bulk Si + 3 H (config. 963356) by PBEsol → energy change from the start -0.26 eV